[hybrid DFT (HSE06)] Sn2TeSe6 (C2/m) (remark: doubtful: it includes the strain energy of another functional's geometry): E_form = -0.2 eV atom⁻¹
[DFT (LDA)] NiTe (Cmcm): mean density of states in a window of roughly ±0.2 eV centred on E_F = 0.558 states/eV per atom, mean magnitude of the group velocity on the Fermi surface = 4.516 10⁵ m/s
[MACE-MPA-0 (machine-learned potential)] In4Cu4BiSb3 (P-43m) (remark: without LO-TO splitting): highest optical phonon frequency at Γ = 125 cm-1
[DFT (PBEsol)] InGa2P2Sb (Cm): effective mass of electrons = 0.05 m_0